First-principles data

formula	system	theory	density [g/cm³]	mean distance to the nearest neighbour [Å]	shortest distance from Si to its first shell of neighbours [Å]	longest distance from Si to its first shell of neighbours [Å]	mean transverse strain [%]	expt.
CaF2-type cobalt disilicide	uniaxially strained by -1% along [001]	DFT (PBEsol)	5.113	2.298	2.298	2.298	0.377	unstrained CoSi2 (cubic, Fm-3m): density 4.9 g/cm³ (298 K)